Computed values

Formula	Symmetry	System	Functional	Remark	Result
CaFeTeO6	P-31c	-	r2SCAN + SOC	-	orbital moments (spins along [0 1 −0.40], Fe) 0.001 μB; orbital moments (spins along [0 1 0.64], Fe) 0.015 μB
In4Sc2O9	P-3c1	Mg_In center, Wyckoff position 4d (1/3, 2/3, 0.31), most favorable growth conditions for the defect	r2SCAN with HSE06 band edges	-	formation energy with Fermi level at valence band top (charge 0) 1.90 eV
BaIrPdGa2	P4/nmm	193Ir Mössbauer spectrum	r2SCAN	-	quadrupole splitting (Ir) -1.88 mm/s; field gradient Vzz (Ir) -12.2 ×10²¹ V/m²; field gradient's asymmetry (Ir) 0.00
Co2La2Ge	C2/c	-	r2SCAN + SOC	-	magnetic anisotropy constant 0.13 MJ/m³; magnetic anisotropy energy 0.043 meV per magnetic atom
Sr3BN3	P4/mmm	interstitial B	r2SCAN with HSE06 band edges	further charges may be stable	transition level above valence band (+3/+2) 1.22 eV; transition level below conduction band (+3/+2) 0.11 eV; transition level above valence band (+2/+1) 1.28 eV; transition level below conduction band (+2/+1) 0.05 eV; transition level above valence band (+1/0) 1.31 eV; transition level below conduction band (+1/0) 0.01 eV
PaSe4Br6	P-1	-	r2SCAN+rVV10	-	hole mass (at 14° from the normal to the bc plane) 14 m_e; hole mass (at 22° from [011]) 17 m_e; hole mass (at 19° from b) 25 m_e
Hf2Ru3Sb2	R3m	-	HSE06 + SOC	-	undoped Seebeck coefficient (600 K) 695 μV/K; undoped Seebeck coefficient (900 K) 497 μV/K
Mo2C(010) [Pbcn] grown on Bi2Al4O9(001) [Pbam]	-	-	r2SCAN+rVV10	this method failed a lab check: work of separation	work of separation 1.38 J/m²
CrBaF4	I4/mcm	-	r2SCAN + SOC	-	orbital moments (spins along c, Cr) -0.010 μB
a-Sn33.33O66.67	-	Cl_i center	HSE06	this method missed its lab check; a learned potential made the glass	standard deviation over sites of the vertical level above valence band (charge 0 to +1) 0.21 eV
a-Sb30As6Se64	-	-	r2SCAN	-	static dielectric constant 19.956
CaCTeO5	Pbca	neutral C vacancy, C-rich	r2SCAN	-	unrelaxed formation energy 10.08 eV; change of net moment 0.0 μB
UAu2Na2Te4	C2/m	-	r2SCAN+rVV10	-	electrons per atom (filled shells, Au 5d) 9.8; band centre from the valence band top (filled shells, Au 5d) -4.44 eV; electrons per atom (filled shells, U 6d) 2.6; electrons per atom (filled shells, U 5f) 3.0; band centre from the valence band top (filled shells, U 5f) -0.94 eV; electrons per atom (filled shells, Te 5s) 1.8
Au2Ca3Sb2	C2/m	Mössbauer hyperfine parameters of 197Au	r2SCAN+rVV10	-	quadrupole splitting (Au) 3.38 mm/s; field gradient Vzz (Au) 31.3 ×10²¹ V/m²; field gradient's asymmetry (Au) 0.32
Mn2La2GeSi	P4mm	-	r2SCAN	-	quadrupole coupling size (Ge) 14.1 MHz; highest NQR line (Ge) 2.34 MHz; field gradient Vzz (Si) 0.72 ×10²¹ V/m²; field gradient's asymmetry (Si) 0.00
Ti2MnIr2AuGa2	Pmm2	-	r2SCAN	-	quadrupole coupling size (Au) 193 MHz; highest NQR line (Au) 97.3 MHz
IrNi2La6	P21/c	-	r2SCAN	-	quadrupole coupling size (Ir) 221 MHz; highest NQR line (Ir) 115 MHz
La4N2Se3	C2/c	Br on Se's site, site 8f at 0.12 0.13 0.54, in the growth that favours it most	r2SCAN+rVV10 with HSE06 band edges	further charges may be stable	formation energy with Fermi level in mid gap -0.93 eV
β-Lu2Si2O7	-	mobile holes (h⁺)	HSE06 + SOC	-	Seebeck coefficient at 600 K (doping 1e+18 per cm³) 798 μV/K; Seebeck coefficient at 600 K (doping 1e+19 per cm³) 600 μV/K; Seebeck coefficient at 600 K (doping 1e+20 per cm³) 403 μV/K; Seebeck coefficient at 600 K (doping 1e+21 per cm³) 216 μV/K
AlInAg2O4	P-3m1	-	r2SCAN + SOC	The undoped crystal's own electrons and holes change the coefficient by 10 μV/K or more up to 10¹⁸ per cm³ at 900 K, and the second set's often at heavier doping and lower temperature too. Those values hang on the gap, and on giving electrons and holes the same relaxation time. r2SCAN usually makes a gap too narrow. HSE06 gives these bands a gap of 2.03 eV	undoped conductivity over relaxation time (a, 600 K) 0.00025 ×10¹⁸ per Ω m s; undoped conductivity over relaxation time (c, 600 K) 0.00032 ×10¹⁸ per Ω m s
TcRb2S3	C2/m	-	r2SCAN+rVV10	-	electron density of states mass 2.7 m_e; effective density of conduction states at 300 K 1.1e+20 per cm³; distance to the next conduction band of its spin 0.14 eV; hole mass 4.5 m_e; hole density of states mass 6.8 m_e; effective density of valence states at 300 K 4.4e+20 per cm³
Al4IrY2Ge2	I4/mmm	-	r2SCAN	-	field gradient Vzz (Ir) 13.6 ×10²¹ V/m²; field gradient's asymmetry (Ir) 0.00; quadrupole coupling size (Ir) 269 MHz; highest NQR line (Ir) 134 MHz
SnNb2Ti	P42/mmc	-	r2SCAN + SOC	-	orbital moments (spins along c, Ti) -0.022 μB; orbital moments (spins along a, Ti) -0.023 μB
AuPd9Ta2	P4/mmm	-	r2SCAN	-	quadrupole coupling size (Au) 55.5 MHz; highest NQR line (Au) 27.7 MHz
amorphous Ge44In11Se27Te18	-	-	r2SCAN with HSE06's shift	a learned potential made the glass; this method failed a lab check: Tauc gap, between like materials	computed Tauc gap 0.493 eV
Ir2Th3Ge4	C2/m	Mössbauer hyperfine parameters of 193Ir	r2SCAN	-	quadrupole splitting (Ir) 5.25 mm/s; field gradient Vzz (Ir) 33.4 ×10²¹ V/m²; field gradient's asymmetry (Ir) 0.34
AlAgGe2O6	C2/c	Al_Ge center	r2SCAN with HSE06 band edges	further charges may be stable	transition level above valence band (0/-1) 1.33 eV; transition level below conduction band (0/-1) 1.91 eV
Bi3AsSe3	P21/m	-	HSE06 + SOC	-	undoped Seebeck coefficient with scattering by density of states (300 K) -11 μV/K
AuPd6Sr2Sb	C2/m	-	r2SCAN	-	field gradient Vzz (Au) -37.5 ×10²¹ V/m²; field gradient's asymmetry (Au) 0.23
PuNCl	R-3m	-	r2SCAN+rVV10	-	site moments (Pu) 3.65 μB; site moments (N) -0.23 μB
Tl2AgAuTe2	P-6m2	-	r2SCAN+rVV10	-	quadrupole coupling size (Au) 422 MHz; highest NQR line (Au) 211 MHz
AlAuCa2	Amm2	-	r2SCAN	-	field gradient Vzz (Au) -22.8 ×10²¹ V/m²; field gradient's asymmetry (Au) 0.64; quadrupole coupling size (Au) 301 MHz; highest NQR line (Au) 161 MHz